Computed values

When a freestanding ZrO2 membrane with (001) faces and 6 cation layers, derived from the monoclinic P21/c polymorph (2×1 cell, bare, doped with 1 N for O and 1 F for O per 54 Å² cell, dopants in the middle layers) is calculated with r2SCAN+rVV10 (remark: not checked against measurements), the shortest F–N distance is 2.57 Å and the bond-vector change averaged over bonds far from the dopants is 0.02 Å.